compound	symmetry	case	method	remark	result
K<sub>2</sub>SnTe<sub>3</sub>	P-1, No. 2	-	HSE06 hybrid DFT	-	calculated smallest valence-to-conduction band separation at the same k-point 2.04 eV; calculated band gap with SOC 1.67 eV; mass per unit volume 3.80 g/cc; energy relative to competing phases 6 meV atom⁻¹
Zr<sub>3</sub>SiO<sub>8</sub>	I-42m, No. 121	interstitial Ar	r2SCAN meta-GGA	-	Δμ<sub>tot</sub> of the cell upon incorporation of a single Ar atom 0.00 μB
Ca<sub>3</sub>NdMn<sub>4</sub>O<sub>12</sub>	Pm, No. 6	-	r2SCAN meta-GGA	4f moments left out	net spin moment 0.7 μ_B/atom
Ca<sub>3</sub>MgTe<sub>4</sub>	P4/mmm, No. 123	-	r2SCAN+rVV10	-	B<sub>0</sub> 43 GPa